Calculated properties

The (100) surface of BaCaCuO3 (C2/m) (18.6 Å film) was studied in BEEF-vdW, where its density of states within about 0.2 eV of the Fermi level equals 0.119 states/eV per atom.